Relaxed structures from a DFT study of V on Si's site at the Si core of the 90° Shockley partial in SiC (F-43m)

They can include metastable forms and reference structures, such as a clean host or a free molecule. Learned potentials proposed many of the starting structures, and made any amorphous part.

The defect in the dipole's cell (C288Si287V, charge +3), relaxed in r2SCAN:
576
Lattice="15.0888 -15.1411 0.0158 16.9147 15.1411 -0.0209 0 0 12.3218" pbc="T T T"
C 15.707 -12.919 0.012
C 12.054 -10.418 0.013
C 17.391 -10.382 0.01
Si 13.831 -9.776 0.012
C 8.446 -7.887 0.019
C 13.824 -7.883 0.008
C 19.136 -7.856 0.006
Si 10.245 -7.256 0.007
Si 15.606 -7.249 0.007
Si 20.906 -7.241 0.005
C 15.646 -5.361 0.004
C 20.93 -5.376 0.007
Si 22.704 -4.78 0.022
Si 6.653 -4.676 0.008
Si 17.433 -4.727 0.002
C 22.756 -2.898 0.023
C 27.853 -2.919 0.008
C 6.641 -2.716 0.002
Si 2.899 -2.194 0.013
C 2.637 -0.295 0.031
C 14.252 -0.319 -0.002
Si 0.796 0.335 0.003
C 16.254 2.21 -0.005
C 27.268 2.155 0.007
Si 29.039 2.828 -0.005
C 12.829 4.729 0.001
C 18.146 4.737 -0.001
C 23.546 4.681 0.029
Si 25.35 5.323 0.006
Si 14.611 5.363 -0.001
Si 19.949 5.359 0.004
C 9.339 7.236 -0.001
C 14.628 7.244 0.005
C 19.976 7.266 0.003
Si 11.106 7.851 0.018
Si 16.4 7.884 -0.001
Si 21.77 7.896 0.008
C 11.086 9.711 0.047
C 16.373 9.775 -0.003
C 21.769 9.824 -0.002
Si 12.833 10.354 0.005
Si 18.139 10.41 -0.007
C 18.055 12.307 -0.012
Si 14.477 12.906 -0.017
Si 23.54 2.753 0.065
Si 24.528 -2.323 0.17
C 25.06 -0.5 0.607
C 26.595 -0.495 1.317
C 13.054 -12.936 1.549
C 20.021 -10.335 1.546
C 16.491 -7.878 1.548
C 21.777 -7.876 1.543
Si 12.931 -7.26 1.55
Si 18.258 -7.236 1.547
C 12.97 -5.357 1.547
C 18.293 -5.361 1.543
Si 9.387 -4.704 1.53
Si 14.776 -4.732 1.544
Si 20.069 -4.745 1.545
C 20.151 -2.865 1.538
C 9.443 -2.784 1.502
C 14.877 -2.839 1.542
Si 11.323 -2.188 1.526
Si 16.695 -2.204 1.535
C 22.169 -0.38 1.487
C 11.565 -0.296 1.51
C 16.916 -0.318 1.519
Si 13.412 0.331 1.52
Si 18.751 0.313 1.494
Si 30.172 0.314 1.513
C 13.596 2.211 1.531
C 18.947 2.201 1.525
C 3.244 2.263 1.541
C 8.396 2.291 1.527
Si 15.4 2.847 1.531
Si 20.787 2.804 1.531
Si 10.186 2.91 1.536
Si 4.945 2.968 1.55
C 15.478 4.733 1.538
C 20.841 4.711 1.542
C 26.243 4.662 1.541
C 10.196 4.759 1.537
Si 6.691 5.421 1.52
Si 11.978 5.368 1.543
Si 17.268 5.369 1.538
C 17.293 7.263 1.54
Si 13.747 7.868 1.546
Si 19.078 7.895 1.54
C 13.719 9.745 1.548
C 19.063 9.803 1.535
Si 15.469 10.394 1.536
Si 20.847 10.438 1.536
C 15.385 12.282 1.524
Si 17.121 12.931 1.525
C 16.903 14.825 1.521
Si 14.805 -12.286 1.553
C 14.737 -10.402 1.552
Si 11.129 -9.812 1.555
Si 16.496 -9.757 1.552
C 11.133 -7.894 1.551
Si 23.549 -7.286 1.551
Si 7.548 -7.245 1.56
C 23.546 -5.444 1.559
C 7.564 -5.301 1.552
Si 25.297 -4.836 1.625
C 3.879 -2.775 1.554
Si 21.927 -2.269 1.552
Si 26.971 -2.33 1.555
Si 5.69 -2.167 1.558
C 5.544 -0.242 1.6
Si 3.392 0.414 1.555
V 7.95 0.47 1.625
Si 26.266 2.722 1.553
Si 22.651 5.324 1.567
C 11.982 7.229 1.555
C 22.67 7.254 1.551
C 25.269 -2.996 1.715
C 24.381 2.106 1.656
Si 23.919 0.232 1.868
C 9.046 -0.29 3.036
C 29.288 -0.337 3.013
Si 21.336 0.27 3.015
Si 27.402 0.263 2.964
C 15.713 -12.919 3.094
Si 17.443 -12.258 3.114
C 12.051 -10.426 3.092
C 17.391 -10.388 3.095
Si 13.829 -9.781 3.091
Si 19.135 -9.73 3.098
C 8.444 -7.89 3.099
C 13.825 -7.888 3.088
C 19.13 -7.872 3.089
Si 10.242 -7.252 3.092
Si 15.606 -7.251 3.087
Si 20.894 -7.259 3.085
C 15.648 -5.364 3.083
C 20.906 -5.41 3.085
C 10.268 -5.325 3.086
Si 22.673 -4.84 3.091
Si 6.662 -4.673 3.101
Si 12.089 -4.717 3.087
Si 17.433 -4.729 3.082
C 22.679 -3.017 3.088
C 27.857 -2.904 3.102
C 12.165 -2.809 3.088
C 17.534 -2.844 3.076
C 6.666 -2.689 3.103
Si 2.896 -2.198 3.089
Si 8.587 -2.18 3.06
Si 14.019 -2.2 3.08
Si 19.326 -2.219 3.074
C 2.668 -0.297 3.087
C 14.226 -0.311 3.072
C 19.538 -0.333 3.051
Si 0.817 0.337 3.073
Si 16.071 0.325 3.064
Si 10.826 0.375 3.064
C 10.986 2.241 3.072
C 16.258 2.211 3.067
C 21.651 2.157 3.094
C 27.244 2.161 3.066
C 5.796 2.381 3.096
Si 18.073 2.841 3.067
Si 29.029 2.817 3.063
Si 12.779 2.861 3.077
Si 7.545 2.987 3.094
C 12.834 4.733 3.083
C 18.149 4.735 3.075
C 23.542 4.679 3.129
C 7.572 4.814 3.06
Si 25.35 5.318 3.088
Si 9.344 5.405 3.079
Si 14.615 5.365 3.08
Si 19.951 5.356 3.081
C 9.339 7.25 3.081
C 14.629 7.245 3.084
C 19.977 7.266 3.08
Si 11.111 7.849 3.102
Si 16.4 7.885 3.08
Si 21.772 7.896 3.087
C 11.096 9.697 3.128
C 16.372 9.775 3.076
C 21.772 9.829 3.079
Si 12.833 10.358 3.094
Si 18.137 10.409 3.074
C 18.053 12.306 3.063
Si 14.473 12.916 3.056
Si 5.953 0.555 3.232
Si 23.528 2.754 3.185
Si 24.36 -2.346 3.267
C 23.844 -0.513 3.731
C 22.302 -0.5 4.402
Si 8.2 0.527 4.417
C 26.738 -0.382 4.548
C 13.04 -12.94 4.625
Si 14.8 -12.295 4.635
C 14.733 -10.408 4.633
C 20.022 -10.345 4.644
Si 11.148 -9.79 4.633
Si 16.494 -9.761 4.637
C 11.144 -7.883 4.629
C 16.488 -7.881 4.629
C 21.778 -7.869 4.626
Si 7.545 -7.25 4.641
Si 12.936 -7.254 4.627
Si 23.55 -7.274 4.639
Si 18.255 -7.24 4.629
C 12.976 -5.355 4.62
C 18.288 -5.368 4.624
C 23.549 -5.426 4.644
C 7.557 -5.312 4.64
Si 20.063 -4.758 4.623
Si 9.374 -4.696 4.634
Si 14.779 -4.729 4.62
C 20.137 -2.888 4.618
C 3.829 -2.824 4.627
C 9.41 -2.751 4.643
C 14.883 -2.839 4.613
Si 21.909 -2.325 4.61
Si 26.966 -2.272 4.632
Si 5.599 -2.172 4.638
Si 11.304 -2.164 4.645
Si 16.696 -2.201 4.613
C 16.911 -0.315 4.602
Si 13.421 0.341 4.629
Si 18.728 0.318 4.593
Si 30.156 0.311 4.571
C 3.249 2.241 4.632
C 13.618 2.22 4.614
C 18.934 2.206 4.611
C 8.421 2.335 4.597
Si 15.414 2.849 4.612
Si 20.767 2.818 4.618
Si 26.336 2.802 4.638
Si 10.198 2.925 4.618
C 15.485 4.735 4.618
C 20.833 4.72 4.625
C 26.278 4.707 4.624
C 10.207 4.774 4.614
Si 22.643 5.333 4.649
Si 6.688 5.426 4.617
Si 11.986 5.378 4.629
Si 17.271 5.366 4.617
C 11.987 7.237 4.638
C 17.29 7.258 4.619
C 22.664 7.256 4.632
Si 13.752 7.871 4.627
Si 19.072 7.885 4.621
C 13.724 9.743 4.627
C 19.047 9.785 4.614
Si 15.471 10.398 4.616
Si 20.824 10.415 4.618
C 15.385 12.289 4.601
Si 17.125 12.931 4.603
C 16.912 14.826 4.586
Si 25.307 -4.823 4.683
C 25.284 -2.973 4.739
C 5.219 -0.28 4.686
C 11.546 -0.271 4.66
Si 3.43 0.358 4.655
C 24.555 2.14 4.742
Si 4.952 2.945 4.661
Si 24.989 0.258 4.954
C 7.8 -0.297 6.02
Si 21.507 0.262 6.045
Si 8.331 -2.167 6.121
Si 19.337 -2.215 6.149
C 14.28 -0.314 6.144
C 19.621 -0.334 6.096
C 29.372 -0.34 6.127
Si 16.085 0.326 6.141
Si 27.57 0.262 6.081
C 21.682 2.159 6.136
Si 7.573 2.964 6.147
C 7.572 4.805 6.143
C 18.048 12.302 6.148
Si 14.48 12.907 6.144
C 15.709 -12.924 6.175
Si 17.445 -12.271 6.187
C 12.054 -10.42 6.174
C 17.391 -10.39 6.175
Si 13.831 -9.778 6.173
Si 19.136 -9.724 6.178
C 8.445 -7.888 6.181
C 13.825 -7.885 6.168
C 19.136 -7.859 6.17
Si 10.244 -7.256 6.169
Si 15.606 -7.248 6.168
Si 20.904 -7.239 6.168
C 15.647 -5.36 6.163
C 20.93 -5.373 6.168
C 10.279 -5.339 6.158
Si 22.704 -4.779 6.183
Si 6.607 -4.713 6.179
Si 12.098 -4.725 6.159
Si 17.434 -4.725 6.162
C 22.757 -2.897 6.183
C 27.855 -2.916 6.168
C 6.537 -2.811 6.176
C 12.198 -2.828 6.15
C 17.537 -2.838 6.155
Si 2.888 -2.201 6.178
Si 14.038 -2.199 6.153
C 2.65 -0.305 6.194
Si 0.819 0.329 6.167
Si 6.048 0.377 6.22
C 16.265 2.213 6.152
C 27.268 2.155 6.167
C 5.866 2.265 6.163
C 11.063 2.348 6.155
Si 18.072 2.845 6.151
Si 23.539 2.753 6.226
Si 29.04 2.827 6.157
Si 12.823 2.904 6.159
C 18.147 4.735 6.159
C 23.545 4.68 6.19
C 12.862 4.765 6.165
Si 25.349 5.322 6.168
Si 9.343 5.404 6.156
Si 14.63 5.382 6.162
Si 19.946 5.353 6.165
C 9.34 7.249 6.16
C 14.638 7.257 6.166
C 19.967 7.254 6.163
Si 11.109 7.859 6.181
Si 16.404 7.889 6.161
Si 21.757 7.88 6.17
C 11.087 9.718 6.208
C 16.372 9.778 6.157
C 21.738 9.788 6.16
Si 12.835 10.358 6.166
Si 18.135 10.408 6.156
Si 24.528 -2.322 6.331
Si 10.915 0.504 6.276
C 25.061 -0.499 6.768
Si 8.816 0.521 7.347
C 26.596 -0.494 7.478
C 9.422 -2.742 7.619
C 22.167 -0.379 7.647
C 8.443 2.327 7.645
C 13.053 -12.937 7.71
Si 14.806 -12.291 7.714
C 14.736 -10.404 7.712
C 20.027 -10.361 7.704
Si 11.129 -9.812 7.715
Si 16.496 -9.76 7.712
C 11.134 -7.896 7.709
C 16.49 -7.878 7.708
C 21.775 -7.871 7.704
Si 12.932 -7.26 7.708
Si 23.548 -7.282 7.713
Si 7.547 -7.243 7.723
Si 18.257 -7.235 7.707
C 12.973 -5.358 7.702
C 18.292 -5.359 7.704
C 23.546 -5.44 7.72
C 7.558 -5.302 7.712
Si 9.377 -4.68 7.675
Si 14.777 -4.729 7.702
Si 20.069 -4.744 7.707
C 20.15 -2.863 7.699
C 3.84 -2.812 7.721
C 14.883 -2.836 7.698
Si 21.926 -2.268 7.713
Si 26.972 -2.329 7.716
Si 5.62 -2.156 7.739
Si 11.35 -2.164 7.675
Si 16.699 -2.2 7.694
C 11.752 -0.305 7.716
C 16.925 -0.314 7.678
Si 13.502 0.329 7.702
Si 18.754 0.315 7.654
Si 30.178 0.312 7.673
Si 3.486 0.354 7.737
C 3.259 2.235 7.704
C 13.637 2.219 7.697
C 18.949 2.202 7.687
Si 26.265 2.722 7.714
Si 20.788 2.805 7.693
Si 4.972 2.916 7.693
Si 15.42 2.853 7.697
Si 10.2 2.959 7.688
C 15.49 4.738 7.701
C 20.841 4.71 7.704
C 26.242 4.662 7.702
C 10.216 4.8 7.701
Si 22.651 5.323 7.729
Si 6.689 5.423 7.681
Si 11.991 5.388 7.704
Si 17.273 5.37 7.7
C 11.991 7.246 7.717
C 17.292 7.261 7.702
C 22.669 7.251 7.712
Si 13.752 7.877 7.707
Si 19.073 7.889 7.702
C 13.721 9.751 7.71
C 19.05 9.789 7.699
Si 15.471 10.396 7.698
Si 20.828 10.424 7.699
C 15.384 12.282 7.686
Si 17.121 12.929 7.687
C 16.906 14.822 7.68
Si 25.297 -4.834 7.787
C 5.351 -0.259 7.803
C 24.38 2.106 7.817
C 25.269 -2.993 7.876
Si 23.918 0.232 8.029
C 9.103 -0.276 9.04
Si 27.403 0.263 9.124
Si 19.136 -9.735 9.242
C 13.824 -7.887 9.248
C 19.129 -7.874 9.246
Si 20.894 -7.261 9.246
Si 10.242 -7.247 9.245
Si 15.605 -7.25 9.246
C 15.647 -5.362 9.243
C 20.906 -5.41 9.248
C 10.271 -5.319 9.229
Si 12.093 -4.72 9.239
Si 17.432 -4.726 9.243
C 22.678 -3.017 9.249
C 12.183 -2.82 9.235
C 17.533 -2.841 9.238
Si 14.035 -2.197 9.239
Si 19.326 -2.218 9.236
Si 8.617 -2.117 9.19
C 19.537 -0.331 9.215
C 29.288 -0.337 9.173
Si 0.821 0.33 9.234
Si 10.879 0.343 9.213
Si 16.098 0.326 9.239
Si 21.336 0.271 9.178
C 11.003 2.235 9.216
C 16.268 2.213 9.238
C 27.243 2.161 9.226
C 5.829 2.344 9.245
Si 18.078 2.843 9.233
Si 29.028 2.817 9.223
Si 12.783 2.858 9.229
Si 7.572 2.97 9.181
C 12.84 4.734 9.241
C 18.152 4.737 9.239
C 7.574 4.812 9.211
Si 25.35 5.32 9.249
Si 9.341 5.412 9.234
Si 14.617 5.365 9.24
Si 19.953 5.357 9.243
C 14.63 7.245 9.245
C 9.339 7.257 9.245
C 19.979 7.267 9.242
Si 16.4 7.883 9.241
Si 21.774 7.9 9.247
C 16.37 9.773 9.239
C 21.774 9.832 9.239
Si 18.134 10.405 9.237
C 18.044 12.299 9.231
Si 14.473 12.916 9.218
C 15.712 -12.923 9.253
Si 17.447 -12.269 9.251
C 12.05 -10.426 9.252
C 17.39 -10.392 9.251
Si 13.828 -9.781 9.25
C 8.445 -7.888 9.259
Si 22.673 -4.84 9.254
Si 6.664 -4.651 9.257
C 27.857 -2.903 9.264
C 6.667 -2.665 9.258
Si 2.884 -2.202 9.255
C 2.639 -0.305 9.254
C 14.285 -0.312 9.257
C 21.651 2.158 9.257
Si 23.528 2.755 9.347
C 23.543 4.681 9.291
Si 11.111 7.852 9.262
C 11.096 9.7 9.291
Si 12.833 10.359 9.256
Si 24.36 -2.345 9.429
Si 6.051 0.504 9.389
C 23.843 -0.513 9.892
Si 8.201 0.509 10.441
C 22.302 -0.5 10.564
C 26.738 -0.382 10.709
Si 30.151 0.31 10.733
C 8.415 2.334 10.712
Si 10.171 2.911 10.742
C 16.9 14.826 10.747
C 13.038 -12.939 10.786
Si 14.798 -12.293 10.789
C 14.732 -10.406 10.792
C 20.021 -10.338 10.791
Si 11.147 -9.788 10.793
Si 16.493 -9.76 10.788
C 11.143 -7.88 10.786
C 16.487 -7.88 10.788
C 21.78 -7.876 10.79
Si 12.936 -7.253 10.787
Si 23.55 -7.276 10.8
Si 7.549 -7.242 10.8
Si 18.254 -7.24 10.785
C 12.975 -5.356 10.781
C 18.287 -5.368 10.784
C 23.548 -5.427 10.807
C 7.569 -5.3 10.793
Si 20.062 -4.758 10.785
Si 25.306 -4.824 10.845
Si 9.388 -4.693 10.779
Si 14.778 -4.73 10.783
C 20.136 -2.888 10.78
C 3.847 -2.814 10.793
C 9.454 -2.77 10.764
C 14.883 -2.84 10.78
Si 21.909 -2.325 10.771
Si 26.965 -2.273 10.793
Si 5.625 -2.15 10.798
Si 11.328 -2.188 10.781
Si 16.698 -2.202 10.779
C 11.571 -0.298 10.803
C 16.92 -0.316 10.78
Si 13.429 0.332 10.789
Si 18.733 0.318 10.762
Si 3.403 0.36 10.798
C 3.248 2.244 10.784
C 13.602 2.211 10.779
C 18.936 2.207 10.777
Si 15.405 2.847 10.777
Si 20.769 2.82 10.782
Si 26.337 2.803 10.799
Si 4.947 2.961 10.754
C 15.48 4.732 10.781
C 20.835 4.723 10.788
C 26.278 4.707 10.784
C 10.207 4.765 10.768
Si 22.645 5.338 10.812
Si 6.694 5.414 10.758
Si 11.978 5.37 10.781
Si 17.269 5.366 10.779
C 11.986 7.232 10.798
C 17.291 7.258 10.781
C 22.669 7.263 10.793
Si 13.749 7.866 10.786
Si 19.075 7.889 10.781
C 13.723 9.74 10.789
C 19.054 9.789 10.777
Si 15.469 10.395 10.777
Si 20.833 10.426 10.776
C 15.382 12.287 10.765
Si 17.121 12.931 10.765
C 25.283 -2.974 10.901
C 5.195 -0.276 10.85
C 24.555 2.14 10.903
Si 24.988 0.258 11.115
C 8.63 -0.214 12.198
Si 21.509 0.261 12.207
Si 27.568 0.262 12.243
Si 17.437 -12.254 12.326
Si 19.135 -9.716 12.327
C 10.28 -5.34 12.318
Si 12.098 -4.729 12.322
C 12.193 -2.831 12.318
C 17.537 -2.841 12.319
Si 14.032 -2.207 12.319
Si 19.337 -2.216 12.312
Si 8.516 -2.15 12.287
C 19.625 -0.335 12.261
C 29.368 -0.34 12.289
Si 16.072 0.323 12.311
Si 10.734 0.399 12.313
Si 5.841 0.528 12.312
C 10.955 2.25 12.305
C 21.683 2.159 12.298
C 5.82 2.339 12.316
Si 18.068 2.845 12.314
Si 7.573 2.937 12.251
Si 12.765 2.858 12.314
C 7.575 4.78 12.307
Si 9.344 5.388 12.308
